Q: What does optB88-vdW give for PtGe3Se4Te4 in Cm (remark: doubtful: it includes the strain energy of another functional's geometry)?
A: The mixing energy relative to PtSeTe and GeSeTe in the P21/m structure is 39.25 meV/atom.

Q: What does optB88-vdW give for Pt3GeSe4Te4 in Cm (remark: doubtful: it includes the strain energy of another functional's geometry)?
A: The mixing energy relative to PtSeTe and GeSeTe in the P21/m structure is -2.633 meV/atom.